Computed values

At the LDA level, a (001) film of Pd2Te (about 12 Å thick) shows a work function of 4.77 eV.
At the r²SCAN level, cubic Co₇Ge₆Zr₄ (Im3̄m, No. 229) shows a lattice constant a of 7.826 Å.